1. glassy InGaZnO4, In atom (bonded to 5 O; to 6 O without the defect; 3.76 Å from the defect) at interstitial H (charge +1; as a hydroxyl; nearest metals Ga at 2.4 Å, In at 2.6 Å, Ga at 2.8 Å, Ga at 2.9 Å and Zn at 3.0 Å): DFT-r2SCAN (remark: such values missed their lab check, which had only other elements; a learned potential made the glass; includes a lasting rearrangement of the glass) ¹¹⁵In quadrupolar coupling constant C_Q 146 MHz, EFG asymmetry parameter η 0.22